DFT results

1. cubic ordered Mg0.75Hg0.25Se in P-43m, #215, missing Se atom (V_Se): DD-RSH-CAM (remark: further charges may be stable) E(2+/0) - E_VBM 1.90 eV, E_CBM - E(2+/0) 1.14 eV
2. CH10AlFN2O6P2 in Cmcm, F vacancy: r2SCAN+rVV10 with HSE06 band edges (remark: further charges may be stable) E(+/0) - E_VBM 5.33 eV, donor ionization energy (+/0) 2.01 eV, acceptor ionization energy (0/-) 5.96 eV, E_CBM - E(0/-) 1.38 eV
3. orthorhombic CaZrO3, interstitial H (H_i): DD-RSH-CAM E(+/-) - E_VBM 5.28 eV, E_CBM - E(+/-) 1.74 eV
4. tetragonal BaMgO2 in P4/nmm, #129, missing Ba atom (V_Ba): r2SCAN with HSE06 band edges (remark: further charges may be stable) E(-/2-) - E_VBM 1.13 eV, E_CBM - E(-/2-) 3.06 eV
5. AlAs, missing As atom (V_As): DFT-HSE06 E(2+/+) - E_VBM 0.26 eV, E_CBM - E(2+/+) 1.84 eV, E(+/0) - E_VBM 1.45 eV, donor ionization energy (+/0) 0.64 eV, acceptor ionization energy (0/-) 1.47 eV, E_CBM - E(0/-) 0.62 eV
6. chalcopyrite MgSiAs2 in I-42d, O on As's site: DFT-HSE06 E(+/0) - E_VBM 0.61 eV, donor ionization energy (+/0) 1.19 eV, acceptor ionization energy (0/-) 1.10 eV, E_CBM - E(0/-) 0.70 eV
7. monoclinic ordered AgGaSe1.5S0.5 in C2, #5, missing Ag atom (V_Ag): DFT-HSE06 acceptor ionization energy (0/-) 0.06 eV, E_CBM - E(0/-) 1.59 eV
8. monoclinic ordered Hf0.5Zr0.5O2 in Pc, #7, vacancy–H defect pair (V_Hf–H_i), ordered alloy structure: DFT-r2SCAN E(-/3-) - E_VBM 0.79 eV
9. ZrSi2O6 in C2/c, interstitial Si: DFT-HSE06 E(4+/2+) - E_VBM 2.77 eV, E_CBM - E(4+/2+) 4.02 eV, E(2+/+) - E_VBM 4.41 eV, E_CBM - E(2+/+) 2.37 eV, E(+/0) - E_VBM 4.78 eV, donor ionization energy (+/0) 2.01 eV
10. Sr2MgUO6 in P21/c, N on O's site, site 4e at 0.18 0.21 0.46: r2SCAN with HSE06 band edges (remark: further charges may be stable) E(3+/2+) - E_VBM 0.40 eV, E_CBM - E(3+/2+) 3.64 eV, E(2+/0) - E_VBM 1.35 eV, E_CBM - E(2+/0) 2.69 eV, acceptor ionization energy (0/-) 1.92 eV, E_CBM - E(0/-) 2.11 eV
11. zinc-blende GaAs in F-43m, B on Ga's site next to Se on As's site: DFT-r2SCAN (remark: at or just beyond a band edge in HSE06) E(+/0) - E_VBM 1.06 eV
12. MgO, Ga–H defect pair (Ga_Mg–H_i): PBE0 E(2+/0) - E_VBM 4.50 eV, E(0/2-) - E_VBM 6.62 eV
13. monoclinic GeSeS in P21/c, #14, Al on the Ge site (Al_Ge): DFT-HSE06 (remark: further charges may be stable) acceptor ionization energy (0/-) 0.52 eV, E_CBM - E(0/-) 2.09 eV
14. orthorhombic K2AlF5·H2O in Cmcm, #63, missing F atom (V_F), 8e site (0.2, 0, 0): DD-RSH-CAM E(+/0) - E_VBM 9.47 eV, donor ionization energy (+/0) 3.06 eV, acceptor ionization energy (0/-) 10.38 eV, E_CBM - E(0/-) 2.15 eV
15. TiS3 in P21/m, N on S's site, site 2e at 0.62 0.25 0.83: r2SCAN+rVV10 with HSE06 band edges acceptor ionization energy (0/-) 0.48 eV, E_CBM - E(0/-) 0.61 eV
16. β-Si3N4, Hf–vacancy defect pair (Hf_Si–V_Si): DFT-r2SCAN (remark: Hf_Si–v_Si(0) can rearrange into a lower defect; the host may rearrange around Hf_Si–v_Si(0); the host may rearrange around Hf_Si–v_Si(-1); Hf_Si–v_Si can rearrange into a lower defect) acceptor ionization energy (0/-) 0.94 eV
17. orthorhombic ordered Mg0.25Cd0.75Te in Amm2, #38, In on the Cd site (In_Cd), crystallographic site 2a located at 0, 0, 0.5: DD-RSH-CAM (remark: further charges may be stable) E(+/-) - E_VBM 2.23 eV, E_CBM - E(+/-) 0.15 eV
18. monoclinic ZrO2, Y–H defect pair (Y_Zr–H_i): DFT-HSE06 E(+/0) - E_VBM 0.35 eV, donor ionization energy (+/0) 4.86 eV, E(0/2-) - E_VBM 4.22 eV, E_CBM - E(0/2-) 0.99 eV
19. tetragonal Li2CN2 in I4/mmm, #139, Cd on the Li site (Cd_Li): r2SCAN with HSE06 band edges E(+/-) - E_VBM 3.08 eV, E_CBM - E(+/-) 1.82 eV
20. cubic ordered Mg0.75Zn0.25S in P-43m, #215, F on the S site (F_S): r2SCAN with HSE06 band edges (remark: further charges may be stable) E(+/-) - E_VBM 3.35 eV, E_CBM - E(+/-) 0.75 eV
21. trigonal ordered Ga0.5Al0.5N in P3m1, #156, Si on the Al site (Si_Al): r2SCAN with HSE06 band edges E(+/0) - E_VBM 4.17 eV, donor ionization energy (+/0) 0.04 eV
22. GaN, Mn–H defect pair (Mn_Ga–H_i): DFT-r2SCAN (remark: at or just beyond a band edge in HSE06) acceptor ionization energy (0/-) 2.35 eV
23. MgScGaO4 in Imma, Zn on Sc's site: DFT-HSE06 (remark: further charges may be stable) acceptor ionization energy (0/-) 0.87 eV, E_CBM - E(0/-) 3.91 eV
24. rhombohedral ordered Mg0.8Zn0.2Se in R3m, #160, N on the Se site (N_Se), crystallographic site 3a located at 0, 0, 0.75: r2SCAN+rVV10 with HSE06 band edges (remark: further charges may be stable) acceptor ionization energy (0/-) 0.75 eV, E_CBM - E(0/-) 2.30 eV